Simulation summary

At the PET-OMat-S (machine-learned potential) level, V_As⁰ in BaTiAs2O8 [P-3, trigonal] (36-atom cell, from the pure elements) shows a formation energy of 6.82 eV.
According to rev-vdW-DF2, Co substituting for Se in β-InSe [P63/mmc] (25% Co) has a computed gap between filled and empty levels of 0.000 eV.
According to PBEsol, V_Ge⁰ (site 2 of 6) in SnSi6CGe6 [P1, triclinic] (28-atom cell, from the pure elements) (remark: doubtful: it relaxed to a cell whose proportions differ from the given one's by over 8%) has a formation energy of 2.56 eV.
At the SevenNet-l3i5 (machine-learned potential) level, AgAuAl2O4 [P-6m2, hexagonal] shows an elastic constant C44 of 21.95 GPa and a Poisson's ratio (Hill average) of 0.343.
At the r²SCAN+rVV10 level, V_O⁰ (site 2 of 6) in BaLaZnNbO6 [P1, triclinic] (40-atom cell, from the pure elements) shows a formation energy of 5.75 eV.
At the PBEsol level, Ag2SnSe3 [Fdd2, orthorhombic] shows a lattice constant a of 8.490 Å, a lattice constant b of 25.67 Å, a lattice constant c of 11.81 Å, a density of 5.899 g/cm³, a mean distance to the nearest neighbour of 2.561 Å and a shortest distance between two atoms of 2.532 Å. In experiments on Ag2SnSe3 (cubic), the density is 7.02 g/cm³ (synthesized at 6.5 GPa and 1000 C).
According to AM05, a PdZn5(010) slab [Cmmm, orthorhombic] (17.3 Å film) has a density of states within about 0.2 eV of the Fermi level of 0.279 states/eV per atom.
At the r²SCAN level, V3Cr3Ge2 [R32] shows a density of states within about 0.4 eV of the Fermi level of 0.543 states/eV per atom.